First-principles data

Formula  Symmetry  System  Method  Remark  Result
InAl₃P₄  P-43m  silver replacing aluminum, alloy with an ordered atomic arrangement  HSE06  -  E_ZPL (electron capture, initial charge -1) 1.18 eV; structural relaxation energy after a defect of charge -1 captures an electron 0.17 eV; mean phonon energy ħω for electron capture at q = -1 35 meV; lower limit on the Huang–Rhys factor for electron capture by a center of charge -1 4.9; classical NMP barrier (e⁻ capture, initial charge state -1) 1.46 eV; Eem (radiative e⁻ capture, initial charge -1) 1.00 eV
greenockite (CdS)  -  interstitial nitrogen  r2SCAN+rVV10 with HSE06 band edges  a lower state may be missing  E_ZPL (hole capture, initial charge 0) 1.36 eV; relaxation energy E_rel (hole capture, initial charge 0) 0.71 eV; mean energy of the phonons coupled to hole capture by a centre of charge 0 50 meV; classical energy barrier for hole capture by multiphonon emission at charge 0 0.15 eV; emission FWHM at 300 K for hole capture in charge state 0 0.51 eV
wurtzite AlN  -  interstitial platinum  DD-RSH-CAM  a lower state may be missing; this method missed its lab check on levels  E_ZPL (electron capture, initial charge +1) 4.01 eV; structural relaxation energy after a defect of charge +1 captures an electron 1.12 eV; mean phonon energy ħω for electron capture at q = +1 67 meV; classical NMP barrier (e⁻ capture, initial charge state +1) 1.86 eV; Eem (radiative e⁻ capture, initial charge +1) 2.89 eV; free-to-bound emission linewidth at 300 K (electron capture in charge state +1) 0.70 eV
GaAl₇N₈  Cm  beryllium replacing gallium, alloy with an ordered atomic arrangement  HSE06  not checked against measurements  E_ZPL (electron capture, initial charge 0) 4.20 eV; structural relaxation energy after a defect of charge 0 captures an electron 1.17 eV; mean phonon energy ħω for electron capture at q = 0 64 meV; lower limit on the Huang–Rhys factor for electron capture by a center of charge 0 18.4; classical NMP barrier (e⁻ capture, initial charge state 0) 1.95 eV; Eem (radiative e⁻ capture, initial charge 0) 3.03 eV
C  Fd-3m  silver at a substitutional site  DD-RSH-CAM  -  E_ZPL (hole capture, initial charge -1) 3.58 eV; relaxation energy E_rel (hole capture, initial charge -1) 0.14 eV; mean energy of the phonons coupled to hole capture by a centre of charge -1 105 meV; Huang–Rhys factor (lower bound) for hole capture in the -1 charge state 1.3; classical energy barrier for hole capture by multiphonon emission at charge -1 21.46 eV; peak photon energy emitted if hole capture by the -1 charge state is radiative 3.44 eV
rutile TiO₂  P4₂/mnm  iridium replacing titanium  HSE06  -  E_ZPL (electron capture, initial charge +1) 1.87 eV; structural relaxation energy after a defect of charge +1 captures an electron 0.68 eV; mean phonon energy ħω for electron capture at q = +1 84 meV; lower limit on the Huang–Rhys factor for electron capture by a center of charge +1 8.1; classical NMP barrier (e⁻ capture, initial charge state +1) 0.52 eV; Eem (radiative e⁻ capture, initial charge +1) 1.19 eV
InAl₇N₈  Cm  lanthanum replacing aluminum, ordered alloy, Wyckoff position 2a, coordinated by 4 N at an average distance of 1.91 Å  r2SCAN with HSE06 band edges  -  E_ZPL (electron capture, initial charge +1) 3.87 eV; structural relaxation energy after a defect of charge +1 captures an electron 0.42 eV; mean phonon energy ħω for electron capture at q = +1 63 meV; lower limit on the Huang–Rhys factor for electron capture by a center of charge +1 6.6; classical NMP barrier (e⁻ capture, initial charge state +1) 7.16 eV; free-to-bound emission linewidth at 300 K (electron capture in charge state +1) 0.42 eV
cubic InP  F-43m  platinum replacing indium  r2SCAN+rVV10 with HSE06 band edges  -  E_ZPL (hole capture, initial charge -1) 0.87 eV; relaxation energy E_rel (hole capture, initial charge -1) 0.16 eV; mean energy of the phonons coupled to hole capture by a centre of charge -1 21 meV; Huang–Rhys factor (lower bound) for hole capture in the -1 charge state 7.4; classical energy barrier for hole capture by multiphonon emission at charge -1 0.82 eV; emission FWHM at 300 K for hole capture in charge state -1 0.22 eV
HfZrO₄  P-1  chromium replacing zirconium, alloy with an ordered atomic arrangement  r2SCAN with HSE06 band edges  this method missed its lab check on levels  E_ZPL (electron capture, initial charge 0) 3.54 eV; structural relaxation energy after a defect of charge 0 captures an electron 1.07 eV; mean phonon energy ħω for electron capture at q = 0 72 meV; lower limit on the Huang–Rhys factor for electron capture by a center of charge 0 14.8; classical NMP barrier (e⁻ capture, initial charge state 0) 1.42 eV; free-to-bound emission linewidth at 300 K (electron capture in charge state 0) 0.70 eV
3R-MoS₂  -  zinc replacing molybdenum  r2SCAN+rVV10 with HSE06 band edges  -  E_ZPL (hole capture, initial charge -2) 0.98 eV; relaxation energy E_rel (hole capture, initial charge -2) 0.06 eV; emission FWHM at 300 K for hole capture in charge state -2 0.13 eV
MgZnO₂  Pmc2₁  arsenic replacing zinc, alloy with an ordered atomic arrangement  r2SCAN with HSE06 band edges  an unsure finite-size correction  E_ZPL (electron capture, initial charge +3) 1.95 eV; structural relaxation energy after a defect of charge +3 captures an electron 0.99 eV; mean phonon energy ħω for electron capture at q = +3 42 meV; lower limit on the Huang–Rhys factor for electron capture by a center of charge +3 23.5; classical NMP barrier (e⁻ capture, initial charge state +3) 0.23 eV; free-to-bound emission linewidth at 300 K (electron capture in charge state +3) 0.59 eV
h-BN  -  molybdenum replacing boron  HSE06  -  E_ZPL (hole capture, initial charge 0) 2.92 eV; relaxation energy E_rel (hole capture, initial charge 0) 0.90 eV; mean energy of the phonons coupled to hole capture by a centre of charge 0 83 meV; classical energy barrier for hole capture by multiphonon emission at charge 0 1.12 eV; peak photon energy emitted if hole capture by the 0 charge state is radiative 2.01 eV; emission FWHM at 300 K for hole capture in charge state 0 0.67 eV
diamond cubic Si  -  fluorine at a substitutional site  HSE06  -  E_ZPL (electron capture, initial charge +1) 0.68 eV; structural relaxation energy after a defect of charge +1 captures an electron 0.13 eV; mean phonon energy ħω for electron capture at q = +1 40 meV; lower limit on the Huang–Rhys factor for electron capture by a center of charge +1 3.2; classical NMP barrier (e⁻ capture, initial charge state +1) 0.60 eV; Eem (radiative e⁻ capture, initial charge +1) 0.55 eV
beta-Si3N4  P63/m  Cd on Si's site  r2SCAN with HSE06 band edges + a polaron self-interaction correction  -  E_ZPL (electron capture, initial charge -1) 3.91 eV; structural relaxation energy after a defect of charge -1 captures an electron 0.77 eV; mean phonon energy ħω for electron capture at q = -1 94 meV; lower limit on the Huang–Rhys factor for electron capture by a center of charge -1 8.2; classical NMP barrier (e⁻ capture, initial charge state -1) 3.18 eV; free-to-bound emission linewidth at 300 K (electron capture in charge state -1) 0.65 eV
rhombohedral YOF  -  interstitial zinc  r2SCAN with HSE06 band edges  a lower state may be missing  E_ZPL (hole capture, initial charge 0) 4.17 eV; relaxation energy E_rel (hole capture, initial charge 0) 1.39 eV; mean energy of the phonons coupled to hole capture by a centre of charge 0 58 meV; Huang–Rhys factor (lower bound) for hole capture in the 0 charge state 24.1; classical energy barrier for hole capture by multiphonon emission at charge 0 1.39 eV; emission FWHM at 300 K for hole capture in charge state 0 0.74 eV
rutile MgF2  P42/mnm  interstitial As  DD-RSH-CAM  a lower state may be missing; this method missed its lab check on levels  E_ZPL (electron capture, initial charge +3) 7.30 eV; structural relaxation energy after a defect of charge +3 captures an electron 3.75 eV; mean phonon energy ħω for electron capture at q = +3 53 meV; lower limit on the Huang–Rhys factor for electron capture by a center of charge +3 70.9; classical NMP barrier (e⁻ capture, initial charge state +3) 0.84 eV; Eem (radiative e⁻ capture, initial charge +3) 3.55 eV
2H-WSe₂  -  lithium replacing tungsten  HSE06  a lower state may be missing  E_ZPL (hole capture, initial charge -2) 0.95 eV; relaxation energy E_rel (hole capture, initial charge -2) 0.10 eV; mean energy of the phonons coupled to hole capture by a centre of charge -2 18 meV; Huang–Rhys factor (lower bound) for hole capture in the -2 charge state 5.7; classical energy barrier for hole capture by multiphonon emission at charge -2 1.80 eV; peak photon energy emitted if hole capture by the -2 charge state is radiative 0.85 eV
zinc-blende ZnSe  F-43m  arsenic replacing zinc  HSE06  -  E_ZPL (hole capture, initial charge 0) 1.68 eV; relaxation energy E_rel (hole capture, initial charge 0) 0.81 eV; mean energy of the phonons coupled to hole capture by a centre of charge 0 13 meV; Huang–Rhys factor (lower bound) for hole capture in the 0 charge state 63.0; classical energy barrier for hole capture by multiphonon emission at charge 0 0.23 eV; peak photon energy emitted if hole capture by the 0 charge state is radiative 0.87 eV
beta-Ga₂O₃  C2/m  sodium replacing gallium, at the 4i position with 6 O nearest neighbours at 1.99 Å on average  DD-RSH-CAM  -  E_ZPL (electron capture, initial charge -1) 2.93 eV; structural relaxation energy after a defect of charge -1 captures an electron 1.46 eV; mean phonon energy ħω for electron capture at q = -1 53 meV; lower limit on the Huang–Rhys factor for electron capture by a center of charge -1 27.6; classical NMP barrier (e⁻ capture, initial charge state -1) 0.37 eV; Eem (radiative e⁻ capture, initial charge -1) 1.48 eV
Si₂ON₂  Cmc2₁  interstitial tantalum  r2SCAN with HSE06 band edges  a lower state may be missing  E_ZPL (hole capture, initial charge 0) 3.48 eV; relaxation energy E_rel (hole capture, initial charge 0) 1.30 eV; mean energy of the phonons coupled to hole capture by a centre of charge 0 65 meV; classical energy barrier for hole capture by multiphonon emission at charge 0 0.92 eV; emission FWHM at 300 K for hole capture in charge state 0 0.74 eV
In4AsP3  P-43m  O on P's site, an ordered alloy  r2SCAN+rVV10 with HSE06 band edges  a charge may not be stable; this method missed its lab check on levels  E_ZPL (hole capture, initial charge 0) 0.94 eV; relaxation energy E_rel (hole capture, initial charge 0) 0.14 eV; mean energy of the phonons coupled to hole capture by a centre of charge 0 26 meV; Huang–Rhys factor (lower bound) for hole capture in the 0 charge state 5.4; classical energy barrier for hole capture by multiphonon emission at charge 0 1.12 eV; emission FWHM at 300 K for hole capture in charge state 0 0.21 eV
cubic Sc₂O₃  -  aluminum replacing scandium, lattice site of multiplicity 8 and Wyckoff letter a, bonded to 6 O, bond lengths averaging 2.12 Å  r2SCAN with HSE06 band edges + a polaron self-interaction correction  -  E_ZPL (electron capture, initial charge +1) 5.03 eV; structural relaxation energy after a defect of charge +1 captures an electron 1.14 eV; mean phonon energy ħω for electron capture at q = +1 60 meV; lower limit on the Huang–Rhys factor for electron capture by a center of charge +1 18.8; classical NMP barrier (e⁻ capture, initial charge state +1) 3.33 eV; free-to-bound emission linewidth at 300 K (electron capture in charge state +1) 0.68 eV
monoclinic ZrO₂  -  nickel replacing zirconium  HSE06  this method missed its lab check on levels  E_ZPL (electron capture, initial charge -1) 3.88 eV; structural relaxation energy after a defect of charge -1 captures an electron 1.22 eV; mean phonon energy ħω for electron capture at q = -1 73 meV; lower limit on the Huang–Rhys factor for electron capture by a center of charge -1 16.8; classical NMP barrier (e⁻ capture, initial charge state -1) 1.45 eV; Eem (radiative e⁻ capture, initial charge -1) 2.66 eV
hexagonal La₂O₃  -  rhenium replacing lanthanum  DD-RSH-CAM  -  E_ZPL (electron capture, initial charge +3) 3.18 eV; structural relaxation energy after a defect of charge +3 captures an electron 1.52 eV; mean phonon energy ħω for electron capture at q = +3 80 meV; lower limit on the Huang–Rhys factor for electron capture by a center of charge +3 18.9; classical NMP barrier (e⁻ capture, initial charge state +3) 0.46 eV; Eem (radiative e⁻ capture, initial charge +3) 1.67 eV